DFT results

Task: estimate the VASP (PBEsol with hybrid band edges) result for CuGaSe2 (dopant: Li, doping density: 10^17.2/cm³, growth: 600 °C at anion share 1 and Cu share 1) (remark: a lower limit).
Answer: log10 of the solubility per cm³ 21.50